## a-SiO2 slab with 4.1 surface OH per nm², reaction O-H* + Hf(NMe2)4 → O-Hf(NMe2)3* + HNMe2 (Hf(NMe2)4 = tetrakis(dimethylamido)hafnium) at a full inhibitor layer of (dimethylamino)dimethyl(octyl)silane (bound by SiMe2(nOct)(NMe2) + H* → SiC10H23* + C2H7N; 2.8 per nm²), 1.45 nm² cell
r2SCAN+rVV10 results
remark: an unconfirmed saddle; one patch of a glass that a learned potential made; the slab has a lower form
q_Bader of the reacting O atom at the transition state: -1.59 e
q_Bader of the reacting H atom at the transition state: 0.43 e
q_Bader of the reacting Hf atom at the transition state: 2.45 e
q_Bader of the reacting N atom at the transition state: -1.17 e

## a-HfO2 slab with 6.7 surface OH per nm², reaction O-H* + HfCpCl3 → O-HfCl3* + CpH (HfCpCl3 = trichloro(cyclopentadienyl)hafnium) at a full inhibitor layer of acetic acid (bound by AcOH + OH* → C2H3O2* + H2O; 6.7 per nm²), less one molecule per cell,, 1.19 nm² cell
r2SCAN+rVV10 results
remark: a surface atom is drawn up, over an unknown barrier; an unconfirmed saddle; one patch of a glass that a learned potential made
q_Bader of the reacting O atom at the transition state: -1.27 e
q_Bader of the reacting H atom at the transition state: 0.48 e
q_Bader of the reacting Hf atom at the transition state: 2.60 e
q_Bader of the reacting C atom at the transition state: -0.19 e

## a-Al2O3 slab with 7.2 surface OH per nm², reaction O-[C3H9Si]* + ZnEt2 → O-ZnEt* + [C3H9Si]Et (ZnEt2 = diethylzinc) at a full inhibitor layer of (dimethylamino)trimethylsilane (bound by SiMe3(NMe2) + H* → SiC3H9* + C2H7N; 2.7 per nm²), less one molecule per cell,, 1.11 nm² cell
r2SCAN+rVV10 results
remark: one patch of a glass that a learned potential made; the slab has a lower form
q_Bader of the reacting O atom at the transition state: -1.61 e
q_Bader of the reacting Si atom at the transition state: 2.93 e
q_Bader of the reacting Zn atom at the transition state: 0.97 e
q_Bader of the reacting C atom at the transition state: -0.50 e

## pristine (100) surface of TiN, reaction C3H7O* + H2 → iPrOH + H* at a full inhibitor layer of isopropanol (bound by iPrOH → C3H7O* + ½ H2; 5.0 per nm²), 1.78 nm² cell
r2SCAN+rVV10 results
remark: the reference surface relaxed to a lower form
q_Bader of the reacting O atom at the transition state: -1.17 e